With r²SCAN, we obtain for monoclinic Li5N (C2/m) an enthalpy of formation of -0.23 eV/atom. With r2SCAN+rVV10, we obtain for monoclinic ReUO6 (Pc) a max. atomic moment of 0.83 μB, a saturation magnetization of 0.00 T and a magnetic energy difference ΔE = E_other − EFM (lowest-energy other order) of -10 meV per magnetic atom. Calculations on inverse spinel diiron nickel tetraoxide (P4122) with HSE06 yield a max. atomic moment of 3.98 μB, a saturation magnetization of 0.32 T and a magnetic energy difference ΔE = E_other − EFM (lowest-energy other order) of -198 meV per magnetic atom. When NiFe2O4 (inverse spinel, Fd-3m) is measured, the ordered moment is 4.73 μB (for Fe, octahedral B site, neutron diffraction). When NiFe2O4 (spinel, Fd-3m) is measured, the saturation magnetisation is 0.34 T (298 K). With r²SCAN, we obtain for monoclinic CuAgY2O4 (C2/m) a ρ of 5.41 g/cc, an energy above the lowest-energy combination of other phases of 75 meV per atom and an E_coh of 5.83 eV/atom. Calculations on monoclinic MoTaHfSe6 (C2) with r2SCAN+rVV10 yield a mean atomic volume of 23.2 Å³/atom. With r²SCAN, we obtain for hexagonal WBaF8 (P-62m) a ρ of 5.00 g/cc, an energy above the lowest-energy combination of other phases of 198 meV per atom, an E_coh of 4.78 eV/atom and a D(EF) of 0.53 per eV per atom. Calculations on trigonal AlSbSiO6 (P321) with r2SCAN+rVV10 yield a total magnetic moment per atom of 0.00 μ_B/atom. Calculations on monoclinic AuPdGd2Se5 (P21/c) with r2SCAN+rVV10 yield an enthalpy of formation of -1.22 eV/atom.